{"compound": "two-dimensional NbOCl2 monolayer with the NbOI2-type lattice", "system": "biaxial strain of +4%, optimized from a polar starting geometry", "method": "HSE06 on r2SCAN+rVV10 geometries", "remark": "not checked against measurements", "in-plane 2D electric polarization [pC/m]": 224, "effective charge per metal atom averaged over the polar displacement [e]": 8.3}
{"compound": "an SnS-type monolayer of GeS", "system": "at +4% strain along the armchair axis with the other axis held, relaxed from a polar start", "method": "HSE06 on r2SCAN+rVV10 geometries", "remark": "not checked against measurements", "in-plane 2D electric polarization [pC/m]": 559, "effective charge per metal atom averaged over the polar displacement [e]": 3.8}
{"compound": "an SnS-type monolayer of SnSe", "system": "relaxed from a polar start", "method": "HSE06 on r2SCAN+rVV10 geometries", "remark": "not checked against measurements", "in-plane 2D electric polarization [pC/m]": 303, "effective charge per metal atom averaged over the polar displacement [e]": 4.9}
{"compound": "two-dimensional GeSe monolayer with the SnS-type lattice", "system": "biaxial strain of -2%, optimized from a polar starting geometry", "method": "r2SCAN+rVV10", "remark": "not checked against measurements; the polarization's branch is taken from another method", "in-plane 2D electric polarization [pC/m]": 505, "effective charge per metal atom averaged over the polar displacement [e]": 5.1}
{"compound": "two-dimensional NbOBr2 monolayer with the NbOI2-type lattice", "system": "biaxial strain of +4%, optimized from a polar starting geometry", "method": "HSE06 on r2SCAN+rVV10 geometries", "remark": "not checked against measurements", "in-plane 2D electric polarization [pC/m]": 212, "effective charge per metal atom averaged over the polar displacement [e]": 8.2}
{"compound": "NbOI2 monolayer (NbOI2 structure type)", "system": "optimized from a polar starting geometry", "method": "HSE06 on r2SCAN+rVV10 geometries", "remark": "not checked against measurements", "in-plane 2D electric polarization [pC/m]": 111, "effective charge per metal atom averaged over the polar displacement [e]": 9.4}
{"compound": "two-dimensional SnTe monolayer with the SnS-type lattice", "system": "+4% uniaxial zigzag strain, no in-plane Poisson relaxation, optimization started from the polar phase", "method": "HSE06 on r2SCAN+rVV10 geometries", "remark": "not checked against measurements; another form is lower than the polar one", "in-plane 2D electric polarization [pC/m]": 225, "effective charge per metal atom averaged over the polar displacement [e]": 5.5}